DFT results

Cr-Fe-Co compound CrFe3Co4 in R-3m
functional: r2SCAN
r.m.s. velocity on the Fermi surface: 2.47 10⁵ m/s
plasma energy along the a direction: 1.67 eV
unscreened plasma frequency along b: 1.67 eV
plasma frequency along the c axis: 1.75 eV

orthorhombic IrSi
functional: r2SCAN
r.m.s. velocity on the Fermi surface: 4.96 10⁵ m/s
plasma energy along the a direction: 1.84 eV
unscreened plasma frequency along b: 5.66 eV
plasma frequency along the c axis: 2.95 eV

C14 Ru2Y
functional: r2SCAN
r.m.s. velocity on the Fermi surface: 3.19 10⁵ m/s
plasma energy along the a direction: 3.71 eV
unscreened plasma frequency along b: 3.71 eV
plasma frequency along the c axis: 4.36 eV

fluorite-type Al2Cu in Fm-3m
functional: r2SCAN
r.m.s. velocity on the Fermi surface: 12.24 10⁵ m/s

WTcIr2 in P4/mmm
functional: r2SCAN
r.m.s. velocity on the Fermi surface: 5.93 10⁵ m/s
plasma energy along the a direction: 6.05 eV
unscreened plasma frequency along b: 6.05 eV
plasma frequency along the c axis: 6.77 eV

tantalum cobalt silicide Ta3Co2Si in Fd-3m
functional: r2SCAN
r.m.s. velocity on the Fermi surface: 1.52 10⁵ m/s
plasma energy along the a direction: 1.77 eV
unscreened plasma frequency along b: 1.77 eV
plasma frequency along the c axis: 1.77 eV

Nb-Rh compound NbRh in Pmma
functional: r2SCAN
r.m.s. velocity on the Fermi surface: 4.64 10⁵ m/s
plasma energy along the a direction: 4.32 eV
unscreened plasma frequency along b: 5.94 eV
plasma frequency along the c axis: 5.83 eV

Os-Zn-Al compound Os5ZnAl7 in I4mm
functional: r2SCAN
r.m.s. velocity on the Fermi surface: 5.48 10⁵ m/s
plasma energy along the a direction: 4.96 eV
unscreened plasma frequency along b: 4.96 eV
plasma frequency along the c axis: 1.10 eV

Hf-Mo-Al compound Hf2MoAl3 in R-3m
functional: r2SCAN
r.m.s. velocity on the Fermi surface: 4.10 10⁵ m/s
plasma energy along the a direction: 3.25 eV
unscreened plasma frequency along b: 3.25 eV
plasma frequency along the c axis: 4.75 eV

RhAl in Pnma
functional: r2SCAN
r.m.s. velocity on the Fermi surface: 6.45 10⁵ m/s
plasma energy along the a direction: 4.63 eV
unscreened plasma frequency along b: 5.90 eV
plasma frequency along the c axis: 4.97 eV

ScHfCuAl3 in P-3m1
functional: r2SCAN
r.m.s. velocity on the Fermi surface: 3.07 10⁵ m/s
plasma energy along the a direction: 2.73 eV
unscreened plasma frequency along b: 2.73 eV
plasma frequency along the c axis: 2.19 eV

Ta2FeOsAl2 in P21/m
functional: r2SCAN
r.m.s. velocity on the Fermi surface: 3.20 10⁵ m/s
plasma energy along the a direction: 3.03 eV
unscreened plasma frequency along b: 2.80 eV
plasma frequency along the c axis: 3.65 eV

WCoSi in Ama2
functional: r2SCAN
r.m.s. velocity on the Fermi surface: 2.98 10⁵ m/s
plasma energy along the a direction: 2.57 eV
unscreened plasma frequency along b: 1.90 eV
plasma frequency along the c axis: 1.50 eV

Ac-Al compound Ac2Al9 in I4/mmm
functional: r2SCAN
r.m.s. velocity on the Fermi surface: 5.08 10⁵ m/s
plasma energy along the a direction: 4.17 eV
unscreened plasma frequency along b: 4.17 eV
plasma frequency along the c axis: 2.43 eV

tantalum ruthenium silicide TaRuSi in Pnma
functional: r2SCAN
r.m.s. velocity on the Fermi surface: 2.92 10⁵ m/s
plasma energy along the a direction: 2.51 eV
unscreened plasma frequency along b: 3.00 eV
plasma frequency along the c axis: 3.80 eV

Ac-Al compound AcAl2 in P6/mmm
functional: r2SCAN
r.m.s. velocity on the Fermi surface: 5.26 10⁵ m/s
plasma energy along the a direction: 3.89 eV
unscreened plasma frequency along b: 3.89 eV
plasma frequency along the c axis: 3.33 eV

D019 Al3La
functional: r2SCAN
r.m.s. velocity on the Fermi surface: 5.59 10⁵ m/s
plasma energy along the a direction: 2.65 eV
unscreened plasma frequency along b: 2.65 eV
plasma frequency along the c axis: 4.79 eV

Hf-Ga-Al compound Hf2GaAl in C2/m
functional: r2SCAN
r.m.s. velocity on the Fermi surface: 4.02 10⁵ m/s
plasma energy along the a direction: 2.19 eV
unscreened plasma frequency along b: 3.86 eV
plasma frequency along the c axis: 3.00 eV

Zr-Ti-Ni compound ZrTiNi2 in Amm2
functional: r2SCAN
r.m.s. velocity on the Fermi surface: 3.37 10⁵ m/s
plasma energy along the a direction: 2.96 eV
unscreened plasma frequency along b: 3.78 eV
plasma frequency along the c axis: 2.99 eV

MnFeCo2 in P4/mmm
functional: r2SCAN
r.m.s. velocity on the Fermi surface: 5.36 10⁵ m/s
plasma energy along the a direction: 4.42 eV
unscreened plasma frequency along b: 4.42 eV
plasma frequency along the c axis: 4.60 eV

Mn-Fe-Al compound MnFe5Al6 in Cmmm
functional: r2SCAN
r.m.s. velocity on the Fermi surface: 3.40 10⁵ m/s
plasma energy along the a direction: 3.01 eV
unscreened plasma frequency along b: 2.64 eV
plasma frequency along the c axis: 2.83 eV

Ru-Ga-Al compound Ru2GaAl in Fm-3m
functional: r2SCAN
r.m.s. velocity on the Fermi surface: 5.69 10⁵ m/s
plasma energy along the a direction: 7.23 eV
unscreened plasma frequency along b: 7.23 eV
plasma frequency along the c axis: 7.23 eV

ruthenium silicide Ru5Si in P-62m
functional: r2SCAN
r.m.s. velocity on the Fermi surface: 3.02 10⁵ m/s
plasma energy along the a direction: 4.05 eV
unscreened plasma frequency along b: 4.05 eV
plasma frequency along the c axis: 4.37 eV

ThNiCu2 in R-3m
functional: r2SCAN
r.m.s. velocity on the Fermi surface: 2.64 10⁵ m/s
plasma energy along the a direction: 3.08 eV
unscreened plasma frequency along b: 3.08 eV
plasma frequency along the c axis: 2.50 eV